r2SCAN-L predicts that Ge2Pd2PtSiTi3 (Amm2) (remark: doubtful: the average over energy may be far from the value at the Fermi level itself, and can even change the other way) has a density of states within about 0.4 eV of the Fermi level of 0.651 states/eV per atom.

HSE06 hybrid DFT predicts that a neutral In vacancy (VIn) (site 1 of 3) in AgCa2In8 (P4/mmm) (simulation box of 33 atoms) has a density of states within about 0.4 eV of the Fermi level of 0.363 states/eV per atom.